Task: estimate the RPBE result for a 6-atom Co cluster on bare RuAl(110) (lowest form found, unreacted with the surface) (remark: the same calculation in r2SCAN+rVV10 missed its lab check; a larger cell may hold a lower, longer shape).
Answer: E_4 + E_2 − EN (adsorbed clusters, N the total number of atoms) 0.90 eV